Calculated properties

## Ga₂SiF₆ (No. 225)
r2SCAN results
mean atoms-in-molecules (AIM) basin volume for Ga: 21.2 Å3
mean atoms-in-molecules (AIM) basin volume for Si: 2.3 Å3
mean atoms-in-molecules (AIM) basin volume for F: 14.2 Å3

## SmEr₃S₆ (No. 11)
r2SCAN results
mean atoms-in-molecules (AIM) basin volume for Sm: 17.6 Å3
mean atoms-in-molecules (AIM) basin volume for Er: 14.8 Å3
mean atoms-in-molecules (AIM) basin volume for S: 27.9 Å3

## HfPd₄Pt₃ (No. 71)
r2SCAN results
mean atoms-in-molecules (AIM) basin volume for Hf: 11.3 Å3
mean atoms-in-molecules (AIM) basin volume for Pd: 15.1 Å3
mean atoms-in-molecules (AIM) basin volume for Pt: 17.5 Å3

## cubic K₂SiF₆ (No. 225)
r2SCAN results
mean atoms-in-molecules (AIM) basin volume for K: 18.6 Å3
mean atoms-in-molecules (AIM) basin volume for Si: 2.3 Å3
mean atoms-in-molecules (AIM) basin volume for F: 14.8 Å3

## KAl2Br7 (P21/c)
r²SCAN+rVV10 results
mean atoms-in-molecules (AIM) basin volume for K: 22.2 Å3
mean atoms-in-molecules (AIM) basin volume for Al: 5.3 Å3
mean atoms-in-molecules (AIM) basin volume for Br: 41.5 Å3

## Y₃Pt₇Ge₂ (No. 65)
r2SCAN results
mean atoms-in-molecules (AIM) basin volume for Y: 14.2 Å3
mean atoms-in-molecules (AIM) basin volume for Pt: 21.6 Å3
mean atoms-in-molecules (AIM) basin volume for Ge: 14.3 Å3

## β′-AgZn
r2SCAN results
mean atoms-in-molecules (AIM) basin volume for Ag: 17.8 Å3
mean atoms-in-molecules (AIM) basin volume for Zn: 13.1 Å3

## Li₂Pt(OH)₆ (No. 14)
r2SCAN results
mean atoms-in-molecules (AIM) basin volume for Li: 3.1 Å3
mean atoms-in-molecules (AIM) basin volume for Pt: 12.7 Å3
mean atoms-in-molecules (AIM) basin volume for O: 15.2 Å3
mean atoms-in-molecules (AIM) basin volume for H: 1.9 Å3

## Ti₂NiZn₂ (No. 129)
r2SCAN results
mean atoms-in-molecules (AIM) basin volume for Ti: 11.9 Å3
mean atoms-in-molecules (AIM) basin volume for Ni: 14.9 Å3
mean atoms-in-molecules (AIM) basin volume for Zn: 15.9 Å3

## CsAuTe (No. 51)
r²SCAN+rVV10 results
mean atoms-in-molecules (AIM) basin volume for Cs: 38.9 Å3
mean atoms-in-molecules (AIM) basin volume for Au: 31.3 Å3
mean atoms-in-molecules (AIM) basin volume for Te: 46.4 Å3

## ZrFe6Ga6 (Immm)
r2SCAN results
mean atoms-in-molecules (AIM) basin volume for Zr: 14.6 Å3
mean atoms-in-molecules (AIM) basin volume for Fe: 12.4 Å3
mean atoms-in-molecules (AIM) basin volume for Ga: 15.3 Å3

## AgInGeS3 (Cmcm)
r2SCAN results
mean atoms-in-molecules (AIM) basin volume for Ag: 21.9 Å3
mean atoms-in-molecules (AIM) basin volume for In: 14.8 Å3
mean atoms-in-molecules (AIM) basin volume for Ge: 18.1 Å3
mean atoms-in-molecules (AIM) basin volume for S: 25.2 Å3

## Sc₅TiNi₆ (No. 71)
r2SCAN results
mean atoms-in-molecules (AIM) basin volume for Sc: 10.9 Å3
mean atoms-in-molecules (AIM) basin volume for Ti: 10.3 Å3
mean atoms-in-molecules (AIM) basin volume for Ni: 19.7 Å3

## CaCu5-type YCo₅
r2SCAN results
mean atoms-in-molecules (AIM) basin volume for Y: 14.3 Å3
mean atoms-in-molecules (AIM) basin volume for Co: 13.7 Å3

## ScBC (No. 194)
r2SCAN results
mean atoms-in-molecules (AIM) basin volume for Sc: 9.5 Å3
mean atoms-in-molecules (AIM) basin volume for B: 5.1 Å3
mean atoms-in-molecules (AIM) basin volume for C: 12.2 Å3

## CuCrSbO₆ (No. 102)
r²SCAN+U results
mean atoms-in-molecules (AIM) basin volume for Cu: 7.7 Å3
mean atoms-in-molecules (AIM) basin volume for Cr: 6.7 Å3
mean atoms-in-molecules (AIM) basin volume for Sb: 8.8 Å3
mean atoms-in-molecules (AIM) basin volume for O: 11.5 Å3